| Formula | Case | Functional | Remark | Common logarithm of the rate coefficient for the reverse process (per second) at 250 °C |
|---|---|---|---|---|
| bare W(110) | reaction Mo(NtBu)2(NMe2)2 → Mo(NtBu)2(NMe2)* + NMe2* (Mo(NtBu)2(NMe2)2 = bis(tert-butylimido)bis(dimethylamido)molybdenum) at a full inhibitor layer of acetylacetone (enol) (bound by Hacac → C5H7O2* + ½ H2; 2.7 per nm²), less one molecule per cell,, 1.48 nm² cell, gas at 10 Pa | transition-state theory on optB88-vdW//r2SCAN+rVV10 | not checked against measurements; a product has no bond to the surface, and might desorb; its electronic state is in doubt; with estimated vibrations | 6.2 |